Computed values

formula; space group; case; theory; remark; minimum optical phonon frequency ω_min at the Γ point (imaginary modes negative) [cm^-1]
GdPt3Ge; No. 99; -; r2SCAN meta-GGA; -; 67.26
Hf2FeNi9; No. 123; -; DFT (PBEsol); -; 91.89
Ba2Mg2PBiO; No. 8; -; SevenNet-0 (machine-learned potential); -; 35.59
α-Mg2V2O7; P21/c; -2% uniaxial strain along [010]; HSE06 hybrid DFT; -; 119.5
C24H15NF6O8S8; No. 2; -; r2SCAN+D3(BJ); doubtful: the cell isn't fully relaxed; -881.3
IrAsTe; No. 31; -; DFT (PBEsol); -; 95.27
MnPt2PdCo2; No. 99; -; SevenNet-l3i5 (machine-learned potential); -; 58.30
Mg7MnO8; No. 123; -; rigid-ion Morse (force field); -; 159.0